We ran DFT-r2SCAN on a (11-20)-oriented Mo2Ru5 surface [R-3m, No. 166] (thickness t = 4.0 Å) and found that its work function is 4.19 eV.

We ran r2SCAN-L on a (010)-oriented Au3GaSn surface [P21/m, No. 11] (thickness t = 8.4 Å) and found that its work function is 4.55 eV.